First-principles data

Pb<sub>4</sub>Hg<sub>2</sub>Se<sub>5</sub>Te (P-3m1) / r²SCAN / theoretical density: 8.600 g cm⁻³ / average distance from each atom to its closest neighbor: 3.026 angstrom / lattice constant a: 4.318 angstrom / lattice constant c: 20.96 angstrom / mean bond length between the Hg site and its 6 nearest neighbours: 2.992 angstrom
Pd4PtAg4 (I4/mmm), -2% uniaxial strain along [001] / r²SCAN / V/N: 15.8 Å3/atom
Na<sub>2</sub>Ca<sub>2</sub>PAs (P4mm) / vdW-DF3-opt1 / ΔE<sub>f</sub>: -0.78 eV per atom
Rb<sub>2</sub>PdAsP (P2<sub>1</sub>/m), (001) biaxial strain, ε = -1.2% / DD-RSH-CAM / calculated direct gap E<sub>g</sub>,dir: 2.334 eV
Ag<sub>2</sub>Hg<sub>2</sub>P<sub>2</sub>Se<sub>3</sub>S<sub>5</sub> (P1) / r²SCAN / mean nearest-neighbour (NN) separation for selenium: 2.235 angstrom
Ba<sub>2</sub>MgAu (P4/mmm) / HSE06 / lowest q = 0 optical phonon frequency ν<sub>opt</sub> (minus sign if imaginary): 47.72 cm^-1
Y<sub>2</sub>Se<sub>3</sub> (C2/c) / PET-MAD-S 1.6 (machine-learned potential) / lowest q = 0 optical phonon frequency ν<sub>opt</sub> (minus sign if imaginary): 53.51 cm^-1 / lattice thermal conductivity at 300 K, averaged over x, y and z: 2.920 W/m·K / isotopically pure lattice thermal conductivity κ<sub>pure</sub> at 300 K, averaged over x, y and z: 2.960 W/m·K
FeSn (Cmmm) / BEEF-vdW / magnetic moment per atom: 1.01 μB/atom
half-Heusler ZrPdGe (F-43m) / SevenNet-0+D3(BJ) (machine-learned potential) / compression modulus: 141 GPa
YScIn<sub>2</sub>N<sub>4</sub> (P4mm) / r²SCAN / lattice constant a: 3.339 angstrom / lattice constant c: 9.279 angstrom / theoretical density: 6.733 g cm⁻³ / average distance from each atom to its closest neighbor: 2.271 angstrom / distance from nitrogen to the closest atom in its first coordination shell: 2.241 angstrom / longest center-to-vertex distance in the N coordination polyhedron: 2.485 angstrom
Y<sub>2</sub>InAl (Amm2) / GGA-PBEsol / ρ(300 K): 48.3 uOhm cm
CaMg<sub>2</sub>Pd<sub>3</sub> (P4/mmm) / GGA-PBEsol (remark: doubtful) / mean density of states in a window of roughly ±0.2 eV centred on E<sub>F</sub>: 0.367 states/eV per atom